When a Zn atom (bonded to 4 O at 1.88 to 2.17 Å) in InGaZnO4 (amorphous, low density, 5.24 g/cm³) (defect-free quenched configuration #5) is calculated with r2SCAN (remark: such values missed their lab check; a learned potential made the glass), the QCC C_Q for Zn-67 is -30.9 MHz and the EFG asymmetry parameter η is 0.64.

We ran PBEsol on CaCu4Al8 (I4/mmm) (r2SCAN structure) and found that its areal ballistic conductance for transport normal to the (001) plane is 0.390 ×10¹⁵ S/m², its areal ballistic conductance for transport normal to the (100) plane is 0.393 ×10¹⁵ S/m², its areal ballistic conductance for transport normal to the (110) plane is 0.431 ×10¹⁵ S/m², its areal ballistic conductance for transport normal to the (101) plane is 0.403 ×10¹⁵ S/m² and its areal ballistic conductance for transport normal to the (111) plane is 0.418 ×10¹⁵ S/m².